At the DFT-r2SCAN level, Mg2PdZn2 [C2/c] shows an interband contribution to ε2 at 3 eV of 8.9 and an interband contribution to ε2 at 5 eV of 3.4.

At the DFT-r2SCAN level, Mg2Zr [Cmcm] shows an interband contribution to ε2 at 3 eV of 13 and an interband contribution to ε2 at 5 eV of 4.1.

At the r2SCAN+rVV10 level, BaCoGa [P4/nmm] shows an interband contribution to ε2 at 3 eV of 7.4 and an interband contribution to ε2 at 5 eV of 5.3.

At the DFT-r2SCAN level, Cu4AuZn [P21/m] shows an interband contribution to ε2 at 3 eV of 6.8 and an interband contribution to ε2 at 5 eV of 5.6.